Computed values

When an O atom (neighbours Zn at 1.97 Å (which has 4 O), Zn at 2.02 Å (4 O), Zn at 2.02 Å (4 O), In at 2.14 Å (5 O)) in a-InZnO (In:Zn = 1:5) (non-defective cell, melt-quench realization 4, spectrum broadened by 1 eV, photon energies calibrated using the experimental ZnO peak) is calculated with r²SCAN with half a core hole (remark: not checked against measurements; a learned potential made the glass), the σ$_{peak}$ (O K-edge absorption, 1st of 3 peaks) is 1.03 Mb, the oxygen K-edge photoabsorption cross section at peak 2 of 3 is 0.85 Mb and the O K-edge absorption cross section at the 3rd of 3 peaks is 0.74 Mb.
We ran LAK with a full core hole on r²SCAN geometries on an O atom (neighbours Ga at 1.83 Å (which has 4 O), Zn at 1.98 Å (4 O), In at 2.25 Å (5 O)) in amorphous mixed oxide of indium, gallium and zinc in the atomic proportions 2:1:2 (non-defective cell, melt-quench realization 7, spectrum broadened by 1 eV, photon energies calibrated using the experimental ZnO peak) (remark: not checked against measurements; a learned potential made the glass) and found that its σ$_{peak}$ (O K-edge absorption, 1st of 3 peaks) is 0.90 Mb, its oxygen K-edge photoabsorption cross section at peak 2 of 3 is 1.02 Mb and its O K-edge absorption cross section at the 3rd of 3 peaks is 0.44 Mb.
We ran LAK with a full core hole on r²SCAN geometries on an O atom (neighbours Zn at 1.99 Å (which has 4 O), Zn at 2.09 Å (4 O), In at 2.16 Å (5 O), In at 2.26 Å (5 O)) in a-InGaZnO$_{4}$ at a low density of 5.24 g/cm³ (non-defective cell, melt-quench realization 1, spectrum broadened by 1 eV, photon energies calibrated using the experimental ZnO peak) (remark: not checked against measurements; a learned potential made the glass) and found that its σ$_{peak}$ (O K-edge absorption, 1st of 4 peaks) is 1.15 Mb, its oxygen K-edge photoabsorption cross section at peak 2 of 4 is 0.50 Mb, its O K-edge absorption cross section at the 3rd of 4 peaks is 0.48 Mb and its O K-edge XAS intensity at the top of peak 4 of 4 (as a cross section) is 0.42 Mb.
When an O atom (neighbours Ga at 1.80 Å (which has 4 O), Zn at 1.92 Å (4 O), Ga at 1.93 Å (5 O)) in a-GaZnO (Ga:Zn = 5:1) (non-defective cell, melt-quench realization 6, spectrum broadened by 1 eV, photon energies calibrated using the experimental ZnO peak) is calculated with LAK with a full core hole on r²SCAN geometries (remark: not checked against measurements; a learned potential made the glass), the σ$_{peak}$ (O K-edge absorption, 1st of 3 peaks) is 1.01 Mb, the oxygen K-edge photoabsorption cross section at peak 2 of 3 is 0.94 Mb and the O K-edge absorption cross section at the 3rd of 3 peaks is 0.52 Mb.
We ran r²SCAN with a full core hole on an O atom (neighbours Ga at 1.83 Å (which has 4 O), Ga at 2.01 Å (5 O), Ga at 2.10 Å (5 O); 2.22 Å from the defect) at an O vacancy (charge +2; the missing O was bonded to 3 Ga; nearest metals Ga at 1.8 Å, Ga at 2.5 Å, Ga at 2.5 Å, Ga at 2.5 Å and Ga at 3.1 Å) in Ga$_{2}$O$_{3}$ in the amorphous state (convolved with a 1 eV broadening function, energies calibrated on the observed peak of ZnO) (remark: not checked against measurements; a learned potential made the glass; includes a lasting rearrangement of the glass) and found that its σ$_{peak}$ (O K-edge absorption, 1st of 4 peaks) is 1.13 Mb, its oxygen K-edge photoabsorption cross section at peak 2 of 4 is 1.10 Mb, its O K-edge absorption cross section at the 3rd of 4 peaks is 0.81 Mb and its O K-edge XAS intensity at the top of peak 4 of 4 (as a cross section) is 0.36 Mb.
When an O atom (of a hydroxyl; neighbours Ga at 1.86 Å (which has 4 O), Zn at 1.93 Å (4 O); H at 1.001 Å; 1.0 Å from the defect) at interstitial H (charge +1; as a hydroxyl; nearest metals Zn at 2.3 Å, Ga at 2.4 Å, Zn at 2.6 Å, Zn at 2.8 Å and Ga at 3.1 Å) in a-GaZnO (Ga:Zn = 2:1) (convolved with a 1 eV broadening function, energies calibrated on the observed peak of ZnO) is calculated with LAK with a full core hole on r²SCAN geometries (remark: not checked against measurements; a learned potential made the glass), the σ$_{peak}$ (O K-edge absorption, 1st of 2 peaks) is 1.43 Mb and the oxygen K-edge photoabsorption cross section at peak 2 of 2 is 0.42 Mb.
We ran r²SCAN with half a core hole on an O atom (neighbours Ga at 1.87 Å (which has 4 O), Zn at 1.97 Å (4 O), Zn at 2.03 Å (4 O), Zn at 2.43 Å (5 O); 2.29 Å from the defect) at an O vacancy (charge +2; the missing O was bonded to 1 Ga and 2 Zn; nearest metals Zn at 2.0 Å, Ga at 2.0 Å, Zn at 2.2 Å, Ga at 3.2 Å and Zn at 3.2 Å) in a-GaZnO (Ga:Zn = 1:2) (convolved with a 1 eV broadening function, energies calibrated on the observed peak of ZnO) (remark: not checked against measurements; a learned potential made the glass; includes a lasting rearrangement of the glass) and found that its σ$_{peak}$ (O K-edge absorption, 1st of 2 peaks) is 1.19 Mb and its oxygen K-edge photoabsorption cross section at peak 2 of 2 is 0.99 Mb.
When an O atom (neighbours Ga at 1.82 Å (which has 4 O), Ga at 2.07 Å (6 O), In at 2.12 Å (6 O)) in a-InGaO (In:Ga = 1:2) (non-defective cell, melt-quench realization 2, spectrum broadened by 1 eV, photon energies calibrated using the experimental ZnO peak) is calculated with r²SCAN with a full core hole (remark: not checked against measurements; a learned potential made the glass), the σ$_{peak}$ (O K-edge absorption, 1st of 3 peaks) is 0.88 Mb, the oxygen K-edge photoabsorption cross section at peak 2 of 3 is 0.92 Mb and the O K-edge absorption cross section at the 3rd of 3 peaks is 0.85 Mb.
We ran r²SCAN with a full core hole on an O atom (neighbours In at 2.06 Å (which has 5 O), In at 2.12 Å (6 O), In at 2.35 Å (6 O)) in amorphous In2O3 (defect-free, quenched sample 5, 1 eV broadening, energy scale calibrated to ZnO's measured peak) (remark: not checked against measurements; a learned potential made the glass) and found that its σ$_{peak}$ (O K-edge absorption, 1st of 3 peaks) is 0.81 Mb, its oxygen K-edge photoabsorption cross section at peak 2 of 3 is 0.62 Mb and its O K-edge absorption cross section at the 3rd of 3 peaks is 0.78 Mb.
We ran LAK with a full core hole on r²SCAN geometries on an O atom (neighbours Ga at 1.77 Å (which has 4 O), Ga at 1.82 Å (3 O); 2.96 Å from the defect) at an O vacancy (charge 0; the missing O was bonded to 3 Ga; nearest metals Ga at 1.5 Å, Ga at 1.5 Å, Ga at 3.4 Å, Ga at 3.7 Å and Ga at 3.7 Å) in amorphous In-Ga oxide (In:Ga = 1:5) (1 eV broadening, energy scale calibrated to ZnO's measured peak) (remark: not checked against measurements; a learned potential made the glass; includes a lasting rearrangement of the glass) and found that its σ$_{peak}$ (O K-edge absorption, 1st of 5 peaks) is 0.69 Mb, its oxygen K-edge photoabsorption cross section at peak 2 of 5 is 0.73 Mb, its O K-edge absorption cross section at the 3rd of 5 peaks is 0.68 Mb, its O K-edge XAS intensity at the top of peak 4 of 5 (as a cross section) is 0.55 Mb and its O K-edge XAS intensity at the top of peak 5 of 5 (as a cross section) is 0.48 Mb.
We ran LAK with a full core hole on r²SCAN geometries on the mean spectrum of 8 random O atoms in a-GaZnO (Ga:Zn = 1:5) (non-defective cell, melt-quench realization 4, spectrum broadened by 1 eV, photon energies calibrated using the experimental ZnO peak) (remark: not checked against measurements; a learned potential made the glass) and found that its O K-edge peak absorption cross section (single peak) is 1.05 Mb.
When an O atom (neighbours Ga at 1.82 Å (which has 4 O), In at 2.23 Å (5 O), In at 2.24 Å (5 O)) in a-InGaO (In:Ga = 3:1) (non-defective cell, melt-quench realization 3, spectrum broadened by 1 eV, photon energies calibrated using the experimental ZnO peak) is calculated with r²SCAN with half a core hole (remark: not checked against measurements; a learned potential made the glass), the σ$_{peak}$ (O K-edge absorption, 1st of 4 peaks) is 1.02 Mb, the oxygen K-edge photoabsorption cross section at peak 2 of 4 is 1.10 Mb, the O K-edge absorption cross section at the 3rd of 4 peaks is 1.01 Mb and the O K-edge XAS intensity at the top of peak 4 of 4 (as a cross section) is 0.48 Mb.